According to r²SCAN, the (Nb_W–V_W) defect complex in tungstenite (tungsten disulphide) in P6_3/mmc, hexagonal (2H, expt. lattice, -1 charge state) has an average partial charge from Bader analysis of 2 sulfur atoms 1.9 Å away from the defect center of -0.67 e, a Q_W (Bader, single atom at r = 2.7 Å from the defect centre) of 1.43 e, a 2-atom average QTAIM charge for the lower-valued of 2 kinds of S site 2.9 Å from the defect centre of -0.73 e, a 2-atom average QTAIM charge for the higher-valued of 2 kinds of S site 2.9 Å from the defect centre of -0.61 e, a Q_S (Bader, single atom at r = 3.6 Å from the defect centre) of -0.61 e and a 2-atom average QTAIM charge for the lower-valued of 2 kinds of S site 3.7 Å from the defect centre of -0.73 e.
According to r²SCAN, the S_i defect in wolfram (W) in Pm-3n, cubic (S at its preferred site, with 5 W in its coordination shell) has a q_Bader(S) of -1.26 e and a volume of the S atom's Bader basin of 13.0 Å3.
According to r²SCAN, Re on Mo's site next to a vacancy of Mo in 2H-MoS2 in P63/mmc (2H polytype, at the measured lattice, charge -1, atom: S with 2 Mo at 2.34 to 2.38 Å, 2.5 Å from the defect) has a ground-state partial charge on sulfur from Bader analysis of -0.59 e and a change in S Bader charge relative to the perfect crystal of 0.03 e.
According to r²SCAN, one S atom captured by the Ni monovacancy in trinickel aluminide (Ni3Al) in Pm-3m, cubic (sulfur with 8 Ni and 4 Al in its coordination shell) (remark: run without spin, though r2SCAN would give the crystal moments) has a q_Bader(S) of -0.97 e and a volume of the S atom's Bader basin of 15.0 Å3.
At the r2SCAN on r2SCAN+rVV10 geometries level, a surface S atom (bonded to Ge, and to In of the adsorbate; accepting an H bond from S; 0.1 Å below the adsorbate-free surface's top heavy atom) beside the adsorbed product of the step S-H* + InMe3 → S-InMe2* + CH4 on Ge(100)-(2×1), with one SH and one H on each dimer, and every SH on the same side of the row (coverage 0.78 per nm²) (remark: the product may have lower forms) shows an initial-state Bader charge of S (no core hole) of -0.87 e and a Q_Bader of S (final state, incl. core-hole charge) of -0.55 e.
According to r²SCAN, an added sulfur atom in amorphous WN (in one cell, at the most stable site, with nearby atoms W 2.50, W 2.52, W 2.53, W 2.59, N 2.63, W 2.65, N 2.70, W 2.77, N 2.80 Å away) (remark: a learned potential made the glass) has a partial charge on sulfur from Bader analysis of -0.95 e, an approximate partial volume of S of 17.7 Å3 and a max. host atom displacement (W moves most) of 1.03 Å.
At the r2SCAN on r2SCAN+rVV10 geometries level, a surface S atom (bonded to 2 H, and to Hf of the adsorbate; donating an H bond to S; 1.6 Å above the adsorbate-free surface's top heavy atom) beside reacted HfCl4 (turned into Cl4H2HfS (with H2S from the slab, on S and Zn)) on zinc-blende ZnS(110) at one H2S per top Zn, of which 1/3 have split into SH and H (areal coverage of 0.82 per square nanometer) (remark: the surface is metastable, as it has a lower form; other products may be lower) shows an initial-state Bader charge of S (no core hole) of -0.13 e and a Q_Bader of S (final state, incl. core-hole charge) of -0.17 e.
At the r2SCAN+rVV10 level, tin(IV) sulfide (SnS2) in P-3m1, trigonal (1T polytype) shows a Bader charge of S on the site beside 3 Sn of -0.84 e and a Bader charge of Sn on the site beside 6 S of 1.67 e.
According to r2SCAN on r2SCAN+rVV10 geometries, an S atom (bonded to O and Si of the surface) of reacted atomic S (turned into HOS (with OH from the slab, on Si)) on (0001) surface of α-quartz (SiO2) with 9.7 geminal silanol groups per nm² (areal coverage of 0.70 per square nanometer) (remark: other products may be lower) has an initial-state Bader charge of S (no core hole) of -0.16 e, a Q_Bader of S (final state, incl. core-hole charge) of 0.14 e and a gain in QTAIM electron population of the adsorbate due to the core hole (exaggerates the charge transfer) of 0.69.